First-principles data

We ran optB88-vdW on Cu9In2Ge [No. 123] and found that its computed band gap E_g is 0.00 eV.